Simulation summary

amorphous SiO2 with 4.1 OH per 100 Å² of surface, reaction [C2F3O2]* + Ru(EtCp)2 → EtCp* + [C2F3O2]Ru(EtCp) (Ru(EtCp)2 = bis(ethylcyclopentadienyl)ruthenium) at a full inhibitor layer of CF3COOH (bound by CF3COOH + OH* → C2O2F3* + H2O; 3.4 per nm²), simulation cell cross-section 1.45 nm²; r2SCAN+rVV10 (remark: not checked against measurements; from a constrained structure, not a true saddle; one patch of a glass that a learned potential made; the slab has a lower form); ΔETS (vs. separated reactants): 2.56 eV
amorphous Al2O3 with 7.2 OH per 100 Å² of surface, reaction [C6H5N]H* + AlMe3 → [C6H5N]AlMe2* + CH4 (AlMe3 = trimethylaluminium) at a full inhibitor layer of aniline (bound by aniline + OH* → C6H6N* + H2O; 4.5 per nm²), simulation cell cross-section 1.11 nm²; r2SCAN+rVV10 (remark: not checked against measurements; one patch of a glass that a learned potential made; the slab has a lower form); ΔETS (vs. separated reactants): 1.52 eV; activation barrier from the adsorbed state: 2.02 eV; reaction energy to the adsorbed products, relative to the separated reactants: 0.42 eV; net reaction energy with reactants and products at infinite separation: 0.01 eV